DFT results

MgPd4Pt (Cmmm, #65)
functional: r²SCAN+SOC
remark: doubtful: it includes the strain energy of another functional's geometry
formation energy: -0.36 eV atom⁻¹

BaSSe (Cc, #9)
functional: optB88-vdW
formation energy: -1.57 eV atom⁻¹

CuGaPt2 (I4/mmm, #139)
functional: HSE06 hybrid DFT
remark: doubtful: it includes the strain energy of another functional's geometry
formation energy: -0.65 eV atom⁻¹

Nb2Te6Zr (C2/m, #12), two-dimensional crystal, 1-layer-thick film
functional: rVV10
formation energy: -0.36 eV atom⁻¹

Ga2LiSc2 (P4/mbm, #127)
functional: PET-OMAD-S (machine-learned potential)
formation energy: -0.47 eV atom⁻¹

AgCu5Ni (R3m, #160)
functional: WC
remark: doubtful: it includes the strain energy of another functional's geometry
formation energy: 0.11 eV atom⁻¹

MgO6Si2Zn (C2/c, #15)
functional: SevenNet-l3i5 (machine-learned potential)
formation energy: -2.52 eV atom⁻¹

CaGePt2Si (P4/nmm, #129)
functional: HSE06 hybrid DFT
remark: doubtful: it includes the strain energy of another functional's geometry
formation energy: -0.95 eV atom⁻¹

Ag4InSc5 (P4/mmm, #123)
functional: OFR2
remark: doubtful: it includes the strain energy of another functional's geometry
formation energy: -0.32 eV atom⁻¹

GeNiV (P21/m, #11)
functional: MACE-MPA-0 (machine-learned potential)
formation energy: -0.29 eV atom⁻¹

LiInSi2O6 (C2/c)
functional: DFT (PBEsol)
formation energy: -2.48 eV atom⁻¹

CsLiZrF6 (P312)
functional: r2SCAN meta-GGA
formation energy: -3.69 eV atom⁻¹

InNiY (P-62m, #189)
functional: DFT (PBEsol)
formation energy: -0.55 eV atom⁻¹

BeSiTe4Tl2 (I-42m, #121)
functional: DFT (PBEsol)
formation energy: -0.21 eV atom⁻¹

C4SiTa2Zr4 (C2/m, #12)
functional: DFT (PBEsol)
formation energy: -0.63 eV atom⁻¹

Ta2W3S10 (Cm), sheet, 1 layer
functional: r²SCAN+D3(BJ)
formation energy: -1.01 eV atom⁻¹